Calculated properties

Compound; Symmetry; Method; Remark; Formation enthalpy [eV/atom]
orthorhombic Hf6Te3Se; Amm2, no. 38; optB88-vdW; doubtful: it includes the strain energy of another functional's geometry; -0.71
trigonal Ca2Au2PSb; P3m1, no. 156; WC; -; -0.81
tetragonal La2PSb; P4/mmm, no. 123; r2SCAN+rVV10; -; -1.58
trigonal SnSSe; P-3m1, no. 164; r²SCAN; doubtful: it includes the strain energy of another functional's geometry; -0.45